TaZrPb2O6 (space group P4/mmm), -2.25% biaxial strain in (001), no Poisson relaxation by WC → density of states within about 0.2 eV of the Fermi level 0.408 states/eV per atom, energy relative to the unstrained cell 21.10 meV/atom, mean in-plane stress, positive in tension -11.58 GPa
simple cubic bismuth (space group Pm-3m) by DFT-PBEsol → bulk modulus 53 GPa; vs experimental value: Bi (R-3m): bulk modulus 31.5 GPa (298 K, isothermal)
Sn2Si2Ge3C (space group Cm), biaxial ε∥ = +1.5%, (100) plane by DFT-PBE → lattice constant a 14.78 Å, lattice constant b 3.939 Å, lattice constant c 7.054 Å, density 4.803 g/cm³, mean distance to the nearest neighbour 2.307 Å, shortest distance from C to its first shell of neighbours 2.075 Å
Ti2N2O (space group Cmc21), +1% uniaxial strain along [100] by HSE03 → theoretical band gap 3.01 eV
LaMg2Te3F (space group P-6m2) by DFT-PBEsol → lattice constant a 4.222 Å, lattice constant c 11.22 Å, density 5.647 g/cm³, mean distance to the nearest neighbour 2.797 Å, shortest distance from Mg to its first shell of neighbours 2.932 Å, longest distance from Mg to its first shell of neighbours 2.972 Å
SnBaN3 (space group Pm-3m) by DFT-r2SCAN → volume 15.5 Å³/atom
L12 TiZn3 (space group Pm-3m) by DFT-PBEsol → density of states within about 0.2 eV of the Fermi level 0.779 states/eV per atom, mean Fermi velocity 3.663 10⁵ m/s, shear modulus (Hill average) 49.36 GPa, Young's modulus (Hill average) 129.4 GPa, elastic constant C11 142.5 GPa, elastic constant C12 99.47 GPa
CuInO (space group Cmme), P = 3 GPa by DFT-PBE → density of states within about 0.2 eV of the Fermi level 0.120 states/eV per atom
cubic zirconium mononitride, biaxial ε∥ = +0.75%, (001) plane by DFT-PBE → lowest optical phonon at the zone centre (negative if imaginary) 456.3 cm⁻¹
Al2PAs (space group R3m) by DFT-PBEsol → bulk modulus 79 GPa
SnSrS3 (space group R3m) by DFT-PBE → theoretical band gap 0.38 eV
Hg4CdMg3O8 (space group Pm) by MACE-MPA-0 (machine-learned potential) → formation energy -1.29 eV/atom